First-principles data

## Cs3RbTlAl3S8 (C2)
DFT (r2SCAN) results
magnetic moment per atom: 0.00 μB per atom

## PrPt5 (P6/mmm)
DFT (r2SCAN) results
remark: 4f moments left out
magnetic moment per atom: 0.00 μB per atom

## Mg7Mn2O10 (C2)
hybrid DFT (HSE06) results
remark: the magnetic order is undecided
magnetic moment per atom: 0.00 μB per atom

## Sn2P2Se6 (R-3)
HSE06+D3 results
magnetic moment per atom: 0.00 μB per atom

## Ba3Lu4O9 (R3)
DFT (r2SCAN) results
magnetic moment per atom: 0.00 μB per atom

## CsNbTe3 (C2221)
r2SCAN+rVV10 results
magnetic moment per atom: 0.00 μB per atom

## Na2ZnSe2 (Ibam)
hybrid DFT (HSE06) results
magnetic moment per atom: 0.00 μB per atom

## Sr8ZrTi6TeO24 (P-1)
r2SCANh results
magnetic moment per atom: 0.00 μB per atom

## W2Ru5GeB2 (P4/mbm)
DFT (r2SCAN) results
magnetic moment per atom: 0.00 μB per atom

## RhVO4 (Cc)
DFT (r2SCAN) results
magnetic moment per atom: 0.00 μB per atom

## Mg2FeTi3N6 (P2/m)
DFT (r2SCAN) results
magnetic moment per atom: 0.00 μB per atom

## Zn(OH)2 (P212121)
r2SCAN+rVV10 results
magnetic moment per atom: 0.00 μB per atom

## LiMg3Cu4Sb4 (P-43m)
DFT (r2SCAN) results
magnetic moment per atom: 0.00 μB per atom

## MgAu2TiO4 (C2/m)
hybrid DFT (HSE06) results
magnetic moment per atom: 0.00 μB per atom

## LuBiO4 (P4/nbm)
r2SCAN+rVV10 results
magnetic moment per atom: 0.00 μB per atom

## Mg7Be16N15 (C2/m)
SCAN results
magnetic moment per atom: 0.00 μB per atom

## AgZnF4 (P21/c)
DFT (r2SCAN) results
magnetic moment per atom: 0.00 μB per atom

## Ta2WO8 (Cmm2)
DFT (r2SCAN) results
magnetic moment per atom: 0.00 μB per atom

## HgZn5O6 (P31m)
r2SCAN+rVV10 results
magnetic moment per atom: 0.00 μB per atom

## Ti4Pb2C2O (P-3m1)
DFT (r2SCAN) results
magnetic moment per atom: 0.00 μB per atom

## MgZn2Be3Te6 (C2)
r2SCAN+rVV10 results
magnetic moment per atom: 0.00 μB per atom

## rhombohedral Bi
r2SCAN+rVV10 results
magnetic moment per atom: 0.00 μB per atom

## LaCuO2 (P63/mmc)
DFT-PBEsol results
magnetic moment per atom: 0.00 μB per atom

## BaIn2Al2 (I4/mmm)
r2SCAN+rVV10 results
magnetic moment per atom: 0.00 μB per atom

## monoclinic NiP2 (C2/c)
DFT (r2SCAN) results
magnetic moment per atom: 0.00 μB per atom

## GaMoO4 (C2/m)
DFT (r2SCAN) results
magnetic moment per atom: 0.00 μB per atom

## Cs4RbTh10Ga24 (Pmm2)
r2SCAN+rVV10 results
magnetic moment per atom: 0.00 μB per atom

## Ca2MgSc2HfO8 (P21/c)
HSEsol results
magnetic moment per atom: 0.00 μB per atom

## Mn2Cr5SbO12 (P-3m1)
DFT (r2SCAN) results
magnetic moment per atom: 0.00 μB per atom

## ordered Ga0.25Al0.75P (Pmn21)
r2SCAN+rVV10 results
magnetic moment per atom: 0.00 μB per atom

## τ4-FeAl3Si2 (Pbcn)
DFT (r2SCAN) results
magnetic moment per atom: 0.00 μB per atom

## Na2EuInSb2 (Pmc21)
r2SCAN+rVV10 results
magnetic moment per atom: 0.00 μB per atom